α-cristobalite SiO2(101) with 4.9 single silanols per nm², etch step (*O)2(*S)SiF + H2O(g) → (*O)2SiF(OH) + *SH (H2O breaking the Si-S back bond; S in place of one of the site's O neighbours), 1.63 nm² cell; r2SCAN+rVV10; r(Si–O) (newly formed bond, product): 1.64 Å; r(S–H) (newly formed bond, product): 1.34 Å